formula & symmetry & expt. & functional & remark & theoretical band gap [eV] \\
\hline
CuMnCl$_{4}$ & P2/m, #10 & - & HSE06 hybrid DFT & - & 1.0 \\
K$_{2}$Cr$_{3}$S$_{6}$ & C2/m, #12 & - & HSE06 hybrid DFT & - & 0.0 \\
LiAgRhF5 & C2/c & - & r2SCAN meta-GGA & - & 1.7 \\
RbSrBiCl6 & P-31c & - & HSE06 hybrid DFT & - & 5.3 \\
PbFCl-type SrClF & - & - & HSE06 hybrid DFT & - & 7.4 \\
K$_{2}$La$_{2}$PaSe$_{6}$ & C2/m, #12 & - & HSE06 hybrid DFT & - & 2.2 \\
Mn$_{2}$C & Pbcn, #60 & - & r2SCAN meta-GGA & - & 0.0 \\
SrCuInS$_{3}$ & Cmcm, #63 & - & HSE06 hybrid DFT & - & 1.6 \\
Tl$_{2}$TaSCl$_{5}$ & I4mm, #107 & - & HSE06 hybrid DFT & - & 2.9 \\
H$_{2}$SeO$_{4}$ & P2$_{1}$2$_{1}$2$_{1}$, #19 & - & HSE06 hybrid DFT & - & 5.7 \\
YCrTaO$_{6}$ & P$\bar{3}$1c, #163 & - & HSE06 hybrid DFT & - & 2.2 \\
Sm4GaSbS9 & Aea2 & optical gap 2.23 eV (orthorhombic) & HSE06 hybrid DFT & 4f levels left out & 3.1 \\
LaCeZn2As2O2 & P4mm & - & HSE06 hybrid DFT & - & 1.3 \\
Cs$_{2}$Ni$_{3}$F$_{8}$ & C2/m, #12 & - & HSE06 hybrid DFT & - & 6.0 \\
LaPt2Au3 & P6/mmm & - & HSE06 hybrid DFT & - & 0.0 \\
LaGaF & R$\bar{3}$m, #166 & - & HSE06 hybrid DFT & - & 0.5 \\